Calculated properties

* the gas-phase dissociation Mo(EtCp)(CO)2(NO)⁻ → Mo(CO)2(NO) + EtCp⁻: ωB97M-V//ωB97X-D3(BJ) (remark: not checked against measurements; the double hybrid and the other functionals disagree) dissociation energy at 0 K 4.29 eV
* SF$_5$⁺ → SF$_4$⁺ + F (gas phase): ωB97M-V//ωB97X-D3(BJ) (remark: not checked against measurements) dissociation energy at 0 K 3.72 eV
* the gas-phase dissociation SbF2Br⁺ → SbFBr⁺ + F: ωB97M-V//ωB97X-D3(BJ) (remark: not checked against measurements) dissociation energy at 0 K 2.49 eV
* Br⁺ elimination from SiHClBrI⁺ in vacuum to yield SiHClI: ωB97M-V//ωB97X-D3(BJ) (remark: not checked against measurements) dissociation energy at 0 K 5.84 eV
* the gas-phase dissociation NClBr2⁻ → NClBr⁻ (as loosely held pieces) + Br: ωB97M-V//ωB97X-D3(BJ) (remark: not checked against measurements) dissociation energy at 0 K 1.22 eV
* gas-phase unimolecular decomposition of the MoH(CO)3 cation to Mo(CO)3 + H⁺: ωB97M-V//ωB97X-D3(BJ) (remark: not checked against measurements) dissociation energy at 0 K 8.21 eV
* gas-phase dissociation HfF(NMe2)2⁻ → HfF(NMe2) + NMe2⁻: ωB97M-V//ωB97X-D3(BJ) (remark: not checked against measurements) dissociation energy at 0 K 3.62 eV
* the gas-phase dissociation SiHClI2⁻ → SiClI2 + H⁻: ωB97M-V//ωB97X-D3(BJ) (remark: not checked against measurements) dissociation energy at 0 K 4.19 eV
* TaO⁻ + NH$_2$ dissociation channel of gas-phase TaO(NH$_2$)⁻: ωB97M-V//ωB97X-D3(BJ) (remark: not checked against measurements) dissociation energy at 0 K 4.25 eV
* the gas-phase dissociation SiH2(C2H4)⁻ (rearranged) → SiH(C2H4)⁻ + H: ωB97M-V//ωB97X-D3(BJ) (remark: not checked against measurements; the ion is at best metastable) dissociation energy at 0 K 1.66 eV
* TaFCl⁺ → TaF⁺ + Cl (gas phase): ωB97M-V//ωB97X-D3(BJ) (remark: not checked against measurements) dissociation energy at 0 K 4.72 eV
* VO$_2$F⁺ → VO$_2$⁺ + F (gas phase): ωB97M-V//ωB97X-D3(BJ) (remark: not checked against measurements; the double hybrid and the other functionals disagree) dissociation energy at 0 K 2.89 eV
* GeH$_3$(NiPr$_2$)⁺ → GeH$_2$(NiPr$_2$)⁺ + H (gas phase): ωB97M-V//ωB97X-D3(BJ) (remark: not checked against measurements) dissociation energy at 0 K 2.15 eV
* unimolecular decomposition WSCl⁻ → Cl⁻ + WS in vacuum: ωB97M-V//ωB97X-D3(BJ) (remark: not checked against measurements; a ground state's spin is unsure) dissociation energy at 0 K 3.31 eV
* breakup of free GaH$_2$(AsH$_3$)⁺ into the AsH$_3$⁺ fragment ion and its neutral partner GaH$_2$: ωB97M-V//ωB97X-D3(BJ) (remark: not checked against measurements) dissociation energy at 0 K 4.08 eV
* the gas-phase dissociation AlHBr2⁺ → AlBr2⁺ + H: ωB97M-V//ωB97X-D3(BJ) (remark: not checked against measurements) dissociation energy at 0 K 0.72 eV
* the gas-phase dissociation B(SMe)3⁻ → B(SMe)2 + SMe⁻: ωB97M-V//ωB97X-D3(BJ) (remark: not checked against measurements; the ion is at best metastable) dissociation energy at 0 K 2.11 eV
* O⁺ elimination from ReOF⁺ in vacuum to yield ReF: ωB97M-V//ωB97X-D3(BJ) (remark: not checked against measurements; a ground state's spin is unsure) dissociation energy at 0 K 10.96 eV
* HfFCl⁺ → HfF⁺ + Cl (gas phase): ωB97M-V//ωB97X-D3(BJ) (remark: not checked against measurements; spin-contaminated) dissociation energy at 0 K 4.51 eV
* gas-phase dissociation In(CH2tBu)Cl2⁺ → InCl2 + CH2tBu⁺ (rearranged): ωB97M-V//ωB97X-D3(BJ) (remark: not checked against measurements; the ion is at best metastable) dissociation energy at 0 K -0.10 eV
* the gas-phase dissociation AcOtBu⁺ → (CH3)3COCO + CH3⁺, parent molecule: tert-butyl acetate: ωB97M-V//ωB97X-D3(BJ) (remark: not checked against measurements) dissociation energy at 0 K 4.19 eV
* HfCl$_3$(NH$_2$)⁺ → HfCl$_2$(NH$_2$)⁺ + Cl (gas phase): ωB97M-V//ωB97X-D3(BJ) (remark: not checked against measurements) dissociation energy at 0 K 2.52 eV
* breakup of the gaseous In(SH)⁺ ion into a singly charged indium cation and neutral SH: ωB97M-V//ωB97X-D3(BJ) (remark: not checked against measurements) dissociation energy at 0 K 0.43 eV
* the gas-phase dissociation SiH2(OMe2)⁻ (in loosely held pieces) → SiH2⁻ + Me2O: ωB97M-V//ωB97X-D3(BJ) (remark: not checked against measurements) dissociation energy at 0 K 0.22 eV
* F⁺ elimination from GeF$_3$Cl⁺ in vacuum to yield GeF$_2$Cl: ωB97M-V//ωB97X-D3(BJ) (remark: not checked against measurements) dissociation energy at 0 K 9.94 eV
* the gas-phase dissociation W(CO)3(PH3)⁺ → W(CO)3 + PH3⁺: ωB97M-V//ωB97X-D3(BJ) (remark: not checked against measurements; far from the other functionals) dissociation energy at 0 K 4.13 eV
* the gas-phase dissociation EtCHO⁺ → CH3CHCHO + H⁺, parent molecule: propanal: ωB97M-V//ωB97X-D3(BJ) (remark: not checked against measurements) dissociation energy at 0 K 7.38 eV
* gas-phase dissociation BMe(NEtMe)⁻ → B(NEtMe) + CH3⁻: ωB97M-V//ωB97X-D3(BJ) (remark: not checked against measurements; more diffuse functions might bind the anion more; the ion is at best metastable) dissociation energy at 0 K 2.71 eV
* gas-phase dissociation HfCl4(NHMe2)⁻ → HfCl3(NHMe2)⁻ + Cl: ωB97M-V//ωB97X-D3(BJ) (remark: not checked against measurements) dissociation energy at 0 K 5.14 eV
* H⁺ elimination from C$_2$HF⁺ in vacuum to yield C$_2$F, parent molecule: fluoroacetylene: ωB97M-V//ωB97X-D3(BJ) (remark: not checked against measurements) dissociation energy at 0 K 8.12 eV
* GeFBr$_3$⁺ → GeBr$_3$⁺ + F (gas phase): ωB97M-V//ωB97X-D3(BJ) (remark: not checked against measurements) dissociation energy at 0 K 2.40 eV
* gas-phase dissociation CrO2HEt⁻ (rearranged) → Cr(O)HEt⁻ + O: ωB97M-V//ωB97X-D3(BJ) (remark: not checked against measurements; unsure, as CCSD(T) disagrees; the double hybrid and the other functionals disagree) dissociation energy at 0 K 5.77 eV